DFT results

[r2SCAN+rVV10] ordered Cs₀.₅Rb₀.₅CdBr₃ (R32, #155), (11-23) slab: surface energy γ = 0.28 J/m2
[r2SCAN, for the best-conducting or the mean polarisation] Mg4Ti2Ta3N9 (P-3m1) (remark: above a zero of ε1 at 2.01 eV that is too damped to count): lowest plasmon excitation energy (polarization-averaged or polarized along the best-conducting direction) = 22.21 eV
[r²SCAN] tungsten technetium germanide W₂Tc₅Ge₂ (Cmcm, #63): density = 12.79 g/cm3, energy relative to competing phases = 27 meV per atom, cohesive energy = 6.17 eV per atom, N(E_F) = 0.53 per eV per atom
[r2SCAN+rVV10] strontium selenide SrSe₃ (P-42₁m, #113): bulk modulus = 41 GPa
[r²SCAN] beryllium tungsten oxide BeW₃O₇ (P6₃, #173), (10-10) slab: surface energy γ = 1.81 J/m2
[HSE] HfZrCl8 (C2): computed direct band gap = 4.47 eV, bandgap calculated with spin–orbit coupling (SOC) = 4.46 eV
[r2SCAN, from the optical spectrum] Y9Sn4Se10 (Cmmm): plasma frequency of the Drude term = 3.75 eV
[r²SCAN] Ge₃N₄ (P-43m, #215): density = 5.57 g/cm3, energy relative to competing phases = 184 meV per atom, cohesive energy = 4.38 eV per atom; vs expt.: Ge3N4 (phase not stated): density = 5.25 g/cm³ (300 K)
[HSE] Hg₂Ta₂O₇ pyrochlore: computed direct band gap = 2.68 eV, bandgap calculated with spin–orbit coupling (SOC) = 2.00 eV, density = 10.12 g/cm3, energy relative to competing phases = -16 meV per atom; vs expt.: band gap = 1.8 eV
[r2SCAN+U] hafnium vanadium oxide HfVO₃ (R3c, #161), temperature: 300: four-phonon contribution to the total scattering rate of heat-carrying phonons at 300 K (BTE, r2SCAN+U) = 3.0 %, thermal-conductivity-weighted median phonon mean free path Λ_50 at 300 K (Boltzmann transport, r2SCAN with Hubbard U) = 126.9 nm
[r²SCAN] SrCaScInTe₄ (P2/m, #10): ΔE_f = -1.46 eV per atom
[r2SCAN, of the electrons alone, at long wavelengths] rubidium nickel arsenide Rb₂NiAs₂ (Cmcm, #63): n_max − n_min = 0.695, real part of the refractive index = 2.736
[HSE] silver cadmium phosphide Ag₂CdP₈ (P2₁/c, #14): computed bandgap energy = 1.16 eV
[Boltzmann equation in PET-MAD, on a structure that the potential relaxed and DFT didn't] ordered Mg₀.₅Zn₁.₅NI (Pbca, #61), temperature: 300: average phonon linewidth-to-frequency ratio at 300 K from the Boltzmann transport equation with a machine-learned interatomic potential = 8.85 %
[r2SCAN with spin-orbit coupling] TeSe2O6 (Pa-3): r²SCAN band gap including spin–orbit coupling = 2.21 eV
[optB86b-vdW] calcium thorium nitride Ca₂Th₂N₃ (R-3m, #166): computed bandgap energy = 0.00 eV
[r²SCAN] cerium hafnium oxide CeHf₇O₁₆ (P-42m, #111): net magnetic moment μ = 0.00 μB per atom
[r²SCAN] strontium platinum arsenide SrPtAs₂ (P2₁/c, #14): modulus of rigidity = 28 GPa, Young modulus = 75 GPa
[r²SCAN] CaPdSi3 (I4mm): density = 4.36 g/cm3, energy relative to competing phases = 45 meV per atom, cohesive energy = 4.56 eV per atom, N(E_F) = 0.29 per eV per atom
[perturbation theory (r2SCAN+U)] Cu3AuO2 (I4132), temperature: 600, bands: hse06, carriers: electrons, doping: 19: high-frequency dielectric constant used as input to AMSET = 7.4
[HSE06, on the structure from r2SCAN] CuMoO4 (Cm): ε_inf = 3.91
[r2SCAN+rVV10] MgCdZnAsP (P3m1, #156): modulus of rigidity = 23 GPa, Young modulus = 63 GPa
[r²SCAN] tin carbide SnC₂ (Pa-3, #205): net magnetic moment μ = 0.00 μB per atom
[r2SCAN+rVV10] strontium bismuth oxide Sr₇Bi₃O₂ (I4/mmm, #139), (0 0 1) slab: surface energy γ = 0.46 J/m2